Calculated properties

LaAlNpO$_6$ (space group P$\bar{3}$1c)
functional: r²SCAN
average electron effective mass: 12.00 m_e

BiGaV$_2$O$_8$ (space group P$\bar{3}$m1)
functional: r²SCAN
average electron effective mass: 2.00 m_e

Ba5CaTe6 (space group C2/m)
functional: r2SCAN+rVV10
average electron effective mass: 0.39 m_e

CaAcPTe (space group R3m)
functional: r2SCAN+rVV10
average electron effective mass: 0.39 m_e

Ag2HgSnTe2S2 (space group C2)
functional: r2SCAN+rVV10
average electron effective mass: 0.09 m_e

NaMgBO$_3$ (space group C2/c)
functional: r²SCAN
average electron effective mass: 0.48 m_e

K3Sr2USe6 (space group C2/m, monoclinic)
functional: r2SCAN+rVV10
average electron effective mass: 6.40 m_e

Ba$_2$CaTeO$_6$ (space group Fm$\bar{3}$m)
functional: r²SCAN
average electron effective mass: 0.50 m_e

Eu$_2$NiMnO$_6$ (space group P2$_1$/c)
functional: r2SCAN+U
average electron effective mass: 7.30 m_e

CdCrF$_6$ (space group R$\bar{3}$)
functional: r2SCAN+U
average electron effective mass: 17.00 m_e

InTiTaO$_6$ (space group P$\bar{3}$1c)
functional: r²SCAN
average electron effective mass: 1.10 m_e

Nb$_3$O$_7$F (space group Cmmm)
functional: r²SCAN
average electron effective mass: 0.56 m_e

C$_{24}$H$_{32}$Cl$_2$N$_8$O$_2$Pt (space group P$\bar{1}$)
functional: r2SCAN+rVV10
average electron effective mass: 3.80 m_e

CsRbY$_2$S$_4$ (space group P$\bar{6}$m2)
functional: r2SCAN+rVV10
average electron effective mass: 0.55 m_e

ZrTiO$_4$ (space group P2$_1$2$_1$2)
functional: r²SCAN
average electron effective mass: 5.30 m_e

C8H10Cl2O4Pb2 (space group P21/c)
functional: r2SCAN+rVV10
average electron effective mass: 1.80 m_e

CsAgMnTe$_2$ (space group Cmme)
functional: r2SCAN+rVV10
average electron effective mass: 0.61 m_e

Sr$_2$TeS (space group R$\bar{3}$m)
functional: r2SCAN+rVV10
average electron effective mass: 0.39 m_e

SnGe$_4$O$_9$ (space group C2)
functional: r²SCAN
average electron effective mass: 1.50 m_e

TlPaWO6 (space group Imma)
functional: r²SCAN
average electron effective mass: 0.97 m_e

Rb2PaNpO6 (space group P4/mmm)
functional: r²SCAN
average electron effective mass: 7.50 m_e

AlVSbO$_6$ (space group P4$_2$nm)
functional: r2SCAN+U
average electron effective mass: 5.00 m_e

C$_{10}$H$_{11}$Cl$_2$NO$_2$ (space group Pc)
functional: r2SCAN+rVV10
average electron effective mass: 17.00 m_e

EuGe(BO$_3$)$_2$ (space group R$\bar{3}$)
functional: r²SCAN
average electron effective mass: 0.81 m_e